At the transition-state theory on optB88-vdW//r2SCAN+rVV10 level, the reaction O-H* + HfI4 → O-HfI3* + HI at a full inhibitor layer of ethanol (bound by EtOH + OH* → C2H5O* + H2O; 5.9 per nm²) on amorphous HfO2 with 6.7 OH/nm² (supercell area 1.19 nm², p_gas = 10 Pa) (remark: not checked against measurements; a lower path may exist; an unconfirmed saddle; one patch of a glass that a learned potential made; the separated products may be too high; with estimated vibrations) shows a log10(r_net / s⁻¹) per site at 150 °C, competing reactions neglected of -4.3, a log10(r_net / s⁻¹) per site at 250 °C, competing reactions neglected of -3.9 and a log10(r_net / s⁻¹) per site at 350 °C, competing reactions neglected of -3.6.

At the transition-state theory on r2SCAN+rVV10 level, the reaction [CH3O3S]* + HfCp(NMe2)3 → NMe2* + [CH3O3S]Hf(C5H5)(NMe2)2 (HfCp(NMe2)3 = (cyclopentadienyl)tris(dimethylamido)hafnium) at a full inhibitor layer of methanesulfonic acid (bound by MeSO3H + OH* → CH3SO3* + H2O; 3.4 per nm²), less one molecule per cell, on amorphous SiO2 with 4.1 OH/nm² (supercell area 1.45 nm², p_gas = 10 Pa) (remark: not checked against measurements; one patch of a glass that a learned potential made; the slab has a lower form; with estimated vibrations) shows a log10(r_net / s⁻¹) per site at 150 °C, competing reactions neglected of -7.5, a log10(r_net / s⁻¹) per site at 250 °C, competing reactions neglected of -7.3 and a log10(r_net / s⁻¹) per site at 350 °C, competing reactions neglected of -7.2.

At the transition-state theory on rev-vdW-DF2//r2SCAN+rVV10 level, the reaction O-H* + MoO2Cl2 → O-MoO2Cl* + HCl at a full inhibitor layer of 1-octanethiol (bound by OctSH + OH* → C8H17S* + H2O; 4.5 per nm²) on amorphous Al2O3 with 7.2 OH/nm² (supercell area 1.11 nm², p_gas = 10 Pa) (remark: not checked against measurements; an unconfirmed saddle; one patch of a glass that a learned potential made; the separated products may be too high; the slab has a lower form; with estimated vibrations) shows a log10(r_net / s⁻¹) per site at 250 °C, competing reactions neglected of -15.3, a log10(r_net / s⁻¹) per site at 400 °C, competing reactions neglected of -11.9 and a log10(r_net / s⁻¹) per site at 550 °C, competing reactions neglected of -9.8.

At the transition-state theory on optB88-vdW//r2SCAN+rVV10 level, the reaction C5H7O2* + NH3 → Hacac + NH2* at a full inhibitor layer of acetylacetone (enol) (bound by Hacac → C5H7O2* + ½ H2; 2.5 per nm²) on bare (0001) face of ruthenium (supercell area 1.57 nm², p_gas = 10 Pa) (remark: r2SCAN+rVV10 missed its lab check on layers' densities and losses; a higher saddle may lie on the way; the loss may only thin the layer) shows a log10(r_net / s⁻¹) per site at 150 °C, competing reactions neglected of -6.0, a log10(r_net / s⁻¹) per site at 250 °C, competing reactions neglected of -4.7, a log10(r_net / s⁻¹) per site at 350 °C, competing reactions neglected of -3.7 and a log10(r_net / s⁻¹) per site at 450 °C, competing reactions neglected of -3.0.

At the transition-state theory on r2SCAN+rVV10 level, the reaction [C2H2N3]* + Ru(EtCp)2 → EtCp* + [C2H2N3]Ru(EtCp)* (Ru(EtCp)2 = bis(ethylcyclopentadienyl)ruthenium) at a full inhibitor layer of 1,2,4-triazole (bound by triazole → C2H2N3* + ½ H2; 5.6 per nm²) on clean TiN(100) surface (supercell area 1.78 nm², p_gas = 10 Pa) (remark: not checked against measurements; from a constrained structure, not a true saddle; the final products' energy is unknown; with estimated vibrations) shows a log10(r_net / s⁻¹) per site at 150 °C, competing reactions neglected of -96.4, a log10(r_net / s⁻¹) per site at 250 °C, competing reactions neglected of -78.2 and a log10(r_net / s⁻¹) per site at 350 °C, competing reactions neglected of -65.8.

At the transition-state theory on rev-vdW-DF2//r2SCAN+rVV10 level, the reaction Mo(NMe2)4 → C8H23MoN4* + H* (by C-H scission; Mo(NMe2)4 = tetrakis(dimethylamido)molybdenum) at a full inhibitor layer of butanethiol (bound by BuSH → C4H9S* + ½ H2; 5.9 per nm²), less one molecule per cell, on bare (110) face of molybdenum (supercell area 1.54 nm², p_gas = 10 Pa) (remark: not checked against measurements; a higher saddle may lie on the way; a product has no bond to the surface, and might desorb; an unconfirmed saddle; its electronic state is in doubt; with estimated vibrations) shows a log10(r_net / s⁻¹) per site at 150 °C, competing reactions neglected of -41.8, a log10(r_net / s⁻¹) per site at 250 °C, competing reactions neglected of -34.9 and a log10(r_net / s⁻¹) per site at 350 °C, competing reactions neglected of -30.1.

According to transition-state theory on HSE06-D3(BJ)//r2SCAN+rVV10, the reaction N-H* + MoF6 → N-MoF5* + HF on a-Si3N4 with 4.3 F/nm² and 4.3 NH/nm² (supercell area 1.16 nm², p_gas = 10 Pa) (remark: r2SCAN+rVV10 missed its lab check on sticking probabilities; its edge-sharing tetrahedra may be unusually reactive; one patch of a glass that a learned potential made; the slab has a lower form; with estimated vibrations) has a log10(r_net / s⁻¹) per site at 150 °C, competing reactions neglected of -5.5, a log10(r_net / s⁻¹) per site at 250 °C, competing reactions neglected of -4.5, a log10(r_net / s⁻¹) per site at 350 °C, competing reactions neglected of -3.8 and a log10(r_net / s⁻¹) per site at 450 °C, competing reactions neglected of -3.3.

At the transition-state theory on r2SCAN+rVV10 level, the reaction [C4H9S]* + Ru(tmm)(CO)3 → [C4H9S]Ru(tmm)(CO)2* + CO (Ru(tmm)(CO)3 = tricarbonyl(trimethylenemethane)ruthenium) at a full inhibitor layer of butanethiol (bound by BuSH + OH* → C4H9S* + H2O; 2.7 per nm²) on amorphous TiO2 with 4.1 OH/nm² (supercell area 1.46 nm², p_gas = 10 Pa) (remark: not checked against measurements; from a constrained structure, not a true saddle; one patch of a glass that a learned potential made; with estimated vibrations) shows a log10(r_net / s⁻¹) per site at 150 °C, competing reactions neglected of -9.4, a log10(r_net / s⁻¹) per site at 250 °C, competing reactions neglected of -7.8 and a log10(r_net / s⁻¹) per site at 350 °C, competing reactions neglected of -6.7.